First-principles data

HSE gives GeSSc2 in P6_3/mmc, no. 194 (remark: without LO-TO splitting) a top zone-centre optical mode of 319 cm⁻¹.